First-principles data

r2SCAN+rVV10 gives Nb_4 cluster on monolayer WSe2 (lowest heaped or upright form) a minimum intra-cluster Nb-Nb bond length of 2.43 Å, a min. distance to a surface selenium atom of 2.49 Å, a total Bader charge of the cluster of 1.58 e, a μ_spin(cluster), Hirshfeld of 0.3 μ_B and a cluster adhesion energy referenced to the unrelaxed gas-phase cluster in its supported shape (positive means bound) of 3.40 eV.